{"formula": "Pt6Ca2Si", "sg": "C2/m", "xc": "PBEsol", "Θ_D (elastic) [K]": 271.2}
{"formula": "LuLiF4", "sg": "P2/c", "xc": "PBEsol", "lowest Γ-point phonon frequency excluding acoustic modes (imaginary reported as negative) [1/cm]": 96.66}
{"formula": "CrV4", "sg": "R-3m", "xc": "MACE-MPA-0 (machine-learned potential)", "isotropic shear modulus μ (Hill approximation) [GPa]": 52.36, "Young's modulus (Voigt–Reuss–Hill average) [GPa]": 145.5, "elastic stiffness c11 [GPa]": 282.4, "elastic stiffness c12 [GPa]": 175.1, "elastic stiffness c13 [GPa]": 195.0, "elastic stiffness c33 [GPa]": 278.5}
{"formula": "BiIn2S4", "sg": "Imma", "case": "+3% uniaxial strain along [010]", "xc": "MS-PBEl", "remark": "doubtful: the average over energy may be far from the value at the Fermi level itself, and can even change the other way", "density of states within about 0.4 eV of the Fermi energy [states/eV per atom]": 0.251}